orthorhombic AlMgCa (#74) was studied in r2SCAN+rVV10, where its total magnetic moment per atom equals 0.00 μ_B/atom.